{"compound": "Bi₃SbTe₄Se₂", "system": "two-dimensional crystal", "method": "DFT (LDA)", "mixing energy relative to isostructural Bi₃SbTe₆ and Bi₃SbSe₆ sheets [meV atom⁻¹]": 18.55}